Simulation summary

With r²SCAN, we obtain for ZrIrLiAl (F-43m) (with the lattice vectors of ZrIrCuAl) a D(E) averaged from about 0.2 eV below to about 0.2 eV above E_F of 0.926 states/eV per atom and an average v_F of 2.572 10⁵ m/s.

With PBEsol, we obtain for CSi7 (R3m) a D(E) averaged from about 0.2 eV below to about 0.2 eV above E_F of 0.098 states/eV per atom.

Calculations on Zr2O (P-3m1) with HSE06 yield a D(E) averaged from about 0.2 eV below to about 0.2 eV above E_F of 0.231 states/eV per atom and an average v_F of 7.057 10⁵ m/s.

Calculations on GeSn (Pmna) with HSE06 yield a D(E) averaged from about 0.2 eV below to about 0.2 eV above E_F of 0.027 states/eV per atom.

Calculations on Ca2Ag3La (P4/mmm) (with the lattice vectors of Ca2Mg3La) with r²SCAN yield a D(E) averaged from about 0.2 eV below to about 0.2 eV above E_F of 0.751 states/eV per atom, a free-carrier plasma energy averaged over all directions of 4.114 eV, an in-plane Drude plasma frequency of 4.109 eV, an unscreened plasma frequency along c of 4.122 eV, a product of resistivity and electron mean free path, averaged over directions of 16.73 10⁻¹⁶ Ω m² and a ρλ perpendicular to the c-axis of 16.54 10⁻¹⁶ Ω m².

With r²SCAN, we obtain for ZrTi3Zn4 (P4mm) a D(E) averaged from about 0.2 eV below to about 0.2 eV above E_F of 0.779 states/eV per atom.

Calculations on Co3In2B2 (Cmmm) with OFR2 yield a D(E) averaged from about 0.2 eV below to about 0.2 eV above E_F of 0.593 states/eV per atom, an electron spin polarization in an energy window around E_F of -13.46 % and a max. atomic spin moment m_s of 0.300 μB.

With r2SCAN+SOC, we obtain for VPt3 (Pm-3m) (-2% uniaxial strain along [111]) a D(E) averaged from about 0.2 eV below to about 0.2 eV above E_F of 0.929 states/eV per atom, a max. atomic spin moment m_s of 1.673 μB and a largest single-atom μ_orb (magnitude) of 0.045 μB. Measurements on unstrained VPt3 (phase not stated) find an ordered moment of 1 μB (for V, 1.7 K, atomically ordered).

Calculations on TiAu2 (P4/nmm) with HISS yield a D(E) averaged from about 0.2 eV below to about 0.2 eV above E_F of 0.397 states/eV per atom.

With HSE06, we obtain for ZrTaWMo (Pm) a D(E) averaged from about 0.2 eV below to about 0.2 eV above E_F of 0.822 states/eV per atom and an average v_F of 4.704 10⁵ m/s.

With optB88-vdW, we obtain for HfZrRu2Sb2 (P-4m2) a D(E) averaged from about 0.2 eV below to about 0.2 eV above E_F of 1.366 states/eV per atom, a G_Hill of 41.65 GPa, a Young's modulus (Voigt–Reuss–Hill average) of 113.5 GPa, an elastic modulus C11 of 191.2 GPa, an elastic modulus C12 of 118.8 GPa and an elastic modulus C13 of 101.8 GPa.

Calculations on La2TeS (R3m) with HSE06 (remark: doubtful: the average over energy may be far from the value at the Fermi level itself, and can even change the other way) yield a D(E) averaged from about 0.2 eV below to about 0.2 eV above E_F of 0.100 states/eV per atom.

With LDA+SOC, we obtain for SnGe5 (Imm2) ((010) plane strained biaxially by +3%) a D(E) averaged from about 0.2 eV below to about 0.2 eV above E_F of 0.070 states/eV per atom.

With r²SCAN, we obtain for YRu2GeSi (I4mm) a D(E) averaged from about 0.2 eV below to about 0.2 eV above E_F of 0.466 states/eV per atom, a free-carrier plasma energy averaged over all directions of 4.467 eV, an in-plane Drude plasma frequency of 3.954 eV, an unscreened plasma frequency along c of 5.346 eV, a product of resistivity and electron mean free path, averaged over directions of 14.43 10⁻¹⁶ Ω m² and a ρλ perpendicular to the c-axis of 17.79 10⁻¹⁶ Ω m².

With HSE06, we obtain for LiCaRuGa3 (R3m) ((0001) plane strained biaxially by +1.5%) a D(E) averaged from about 0.2 eV below to about 0.2 eV above E_F of 0.478 states/eV per atom, a strain energy of 3.517 meV/atom and a ⟨σ_∥⟩ (tension positive) of 2.027 GPa.

With AM05, we obtain for MgY2ScN (P4/mmm) a D(E) averaged from about 0.2 eV below to about 0.2 eV above E_F of 0.715 states/eV per atom.

With r2SCAN-L, we obtain for MnPt2Ga (P4/mmm) (remark: not the ground state) a D(E) averaged from about 0.2 eV below to about 0.2 eV above E_F of 0.252 states/eV per atom, an average v_F of 5.588 10⁵ m/s, an electron spin polarization in an energy window around E_F of -42.49 % and a max. atomic spin moment m_s of 3.869 μB.

With optB86b-vdW, we obtain for BaPdCdGa (R3m) (+1% uniaxial deformation along [0001]) a D(E) averaged from about 0.2 eV below to about 0.2 eV above E_F of 0.638 states/eV per atom and an average v_F of 4.662 10⁵ m/s.

Calculations on Y4O (Pm-3m) with LDA yield a D(E) averaged from about 0.2 eV below to about 0.2 eV above E_F of 1.004 states/eV per atom, a G_Hill of 31.23 GPa, a Young's modulus (Voigt–Reuss–Hill average) of 81.88 GPa, an elastic modulus C11 of 90.99 GPa, an elastic modulus C12 of 62.83 GPa and an elastic modulus C44 of 52.81 GPa.

With TM, we obtain for MoAl2 (Cmcm) a D(E) averaged from about 0.2 eV below to about 0.2 eV above E_F of 0.292 states/eV per atom.

With r²SCAN, we obtain for SnSi3Ge4 (P3m1) (at 1 GPa) a D(E) averaged from about 0.2 eV below to about 0.2 eV above E_F of 0.076 states/eV per atom.

With HSE06, we obtain for Hf6O (P-31m) (on the lattice of Ti6O) a D(E) averaged from about 0.2 eV below to about 0.2 eV above E_F of 0.309 states/eV per atom.

Calculations on CdV4GaC2 (P-6m2) with PBEsol yield a D(E) averaged from about 0.2 eV below to about 0.2 eV above E_F of 0.479 states/eV per atom, a G_Hill of 115.7 GPa, a Young's modulus (Voigt–Reuss–Hill average) of 284.2 GPa, an elastic modulus C11 of 348.7 GPa, an elastic modulus C12 of 83.90 GPa and an elastic modulus C13 of 103.3 GPa.

With TASK, we obtain for Cd2SeTe (P4/mmm) a D(E) averaged from about 0.2 eV below to about 0.2 eV above E_F of 0.153 states/eV per atom and an average v_F of 3.855 10⁵ m/s.

With LDA, we obtain for HfSnSe2Te2 (P-3m1) (-1.2% uniaxial strain along [0001]) a D(E) averaged from about 0.2 eV below to about 0.2 eV above E_F of 0.181 states/eV per atom.

Calculations on NiRh2Ga3 (P4/mmm) with LDA yield a D(E) averaged from about 0.2 eV below to about 0.2 eV above E_F of 0.486 states/eV per atom.

With r2SCAN-L, we obtain for IrPt2 (Immm) a D(E) averaged from about 0.2 eV below to about 0.2 eV above E_F of 1.749 states/eV per atom and an average v_F of 3.468 10⁵ m/s.

Calculations on HfTaTi2N4 (I4/mmm) with r²SCAN yield a D(E) averaged from about 0.2 eV below to about 0.2 eV above E_F of 0.425 states/eV per atom.

With r2SCAN+rVV10, we obtain for SrNiAgZn (R3m) a D(E) averaged from about 0.2 eV below to about 0.2 eV above E_F of 0.457 states/eV per atom and an average v_F of 5.555 10⁵ m/s.

With PBEsol, we obtain for Fe2Co3Ni (P4mm) a D(E) averaged from about 0.2 eV below to about 0.2 eV above E_F of 1.003 states/eV per atom, an electron spin polarization in an energy window around E_F of -53.49 %, a G_Hill of 82.57 GPa, a Young's modulus (Voigt–Reuss–Hill average) of 220.0 GPa, an elastic modulus C11 of 399.6 GPa and an elastic modulus C12 of 83.86 GPa.

Calculations on CaZn2GaAl (I-4m2) with HSE06 yield a D(E) averaged from about 0.2 eV below to about 0.2 eV above E_F of 0.249 states/eV per atom.

Calculations on ScPt2Zn (I4/mmm) (uniaxial ε_[100] = -2.25%, ε_⊥ = 0) with HSE06 yield a D(E) averaged from about 0.2 eV below to about 0.2 eV above E_F of 0.237 states/eV per atom, an average v_F of 9.051 10⁵ m/s, a strain energy of 6.140 meV/atom and a uniaxial stress (+ tensile, − compressive) of -5.701 GPa.